Computed values

SevenNet-0 (machine-learned potential) run on YInGeSiO₇ (space group No. 1) finished: compression modulus = 126 GPa
PBEsol run on ZnSnAsP (space group Cc) finished: compression modulus = 67 GPa
PBEsol run on YSc₂N₃ (space group No. 71) finished: compression modulus = 194 GPa
PBEsol run on Na₃Y₃Se₂S₄ (space group No. 2) finished: compression modulus = 46 GPa
r2SCAN run on zinc-blende CdSe (space group F-43m) finished: compression modulus = 52 GPa; vs observed: CdSe (P63mc): bulk modulus 53.2 GPa (ultrasonics)
PET-OMat-S (machine-learned potential) run on Cs₃K₉Zn₂Se₈ (space group No. 8) finished: compression modulus = 17 GPa
PBEsol+D3(BJ) run on zincblende gallium mononitride (space group No. 216) finished: compression modulus = 207 GPa; vs observed: GaN (P63mc): bulk modulus 200 GPa (recommended rounded value)
MACE-MPA-0 (machine-learned potential) run on CdGePAs (space group No. 160) finished: compression modulus = 48 GPa
PET-MAD-S 1.6 (machine-learned potential) run on Ga₃Al₂As₂Sb₃ (space group No. 160) finished: compression modulus = 58 GPa
PBEsol run on In₂AlPSb₂ (space group No. 156) finished: compression modulus = 51 GPa
PBEsol run on GeSnO₂ (space group No. 8) finished: compression modulus = 49 GPa
GFN1-xTB (tight binding) run on Sn5Ge2Si3 (space group R3m) finished: compression modulus = 46 GPa
PBEsol run on Hf₂GeSiO₈ (space group No. 82) finished: compression modulus = 241 GPa
SevenNet-0 (machine-learned potential) run on ZnCdSe₂O₆ (space group No. 14) finished: compression modulus = 72 GPa
PBEsol run on SrCaAsBr (space group No. 123) finished: compression modulus = 41 GPa
SevenNet-l3i5 (machine-learned potential) run on ScTaMo₄ (space group No. 216) finished: compression modulus = 235 GPa
SevenNet-0 (machine-learned potential) run on Ti2N2O (space group Cmc21) finished: compression modulus = 43 GPa
PBEsol run on HfSnS4 (space group P21) finished: compression modulus = 81 GPa
LDA run on diamond-cubic Ge (space group Fd-3m) finished: compression modulus = 73 GPa; vs observed: bulk modulus 77 GPa (experimental reference value)
PBE+D3(BJ) run on HfSn₃Se₂S₆ (space group No. 12) finished: compression modulus = 35 GPa
MACE-MPA-0 (machine-learned potential) run on CoIrPdNi₅Si₈ (space group No. 6) finished: compression modulus = 164 GPa
MACE-MPA-0 (machine-learned potential) run on Ga₃BNP₃ (space group No. 38) finished: compression modulus = 66 GPa
PBEsol run on CoCu₂ (space group No. 139) finished: compression modulus = 187 GPa
PBE run on HfZrN₂ (space group No. 187) finished: compression modulus = 254 GPa